Computed values

At the r2SCAN level, Ba2Pt6ZnSi [R-3m] shows a plasma frequency of 2.78 eV, a rms Fermi velocity of 5.75 ×10⁵ m/s, a resistivity times mean free path of 39.1 ×10⁻¹⁶ Ω m², a lowest plasma frequency of 1.15 eV, a highest plasma frequency of 3.30 eV and a resistivity times mean free path along best axis of 28.4 ×10⁻¹⁶ Ω m².
At the r2SCAN level, ZrPt4In [Cmcm] shows a plasma frequency of 3.54 eV, a rms Fermi velocity of 5.41 ×10⁵ m/s, a resistivity times mean free path of 23.8 ×10⁻¹⁶ Ω m², a lowest plasma frequency of 2.69 eV, a highest plasma frequency of 4.25 eV and a resistivity times mean free path along best axis of 17.7 ×10⁻¹⁶ Ω m².
At the r2SCAN level, orthorhombic SrAu10Ga2 [Fmmm] shows a plasma frequency of 4.78 eV, a rms Fermi velocity of 7.96 ×10⁵ m/s, a resistivity times mean free path of 18.3 ×10⁻¹⁶ Ω m², a lowest plasma frequency of 3.99 eV, a highest plasma frequency of 5.30 eV and a resistivity times mean free path along best axis of 14.8 ×10⁻¹⁶ Ω m².
According to r2SCAN, tetragonal SrRhIrP2 [I-4m2] has a plasma frequency of 4.46 eV, a rms Fermi velocity of 6.06 ×10⁵ m/s, a resistivity times mean free path of 15.5 ×10⁻¹⁶ Ω m², a lowest plasma frequency of 4.40 eV, a highest plasma frequency of 4.49 eV and a resistivity times mean free path along best axis of 15.3 ×10⁻¹⁶ Ω m².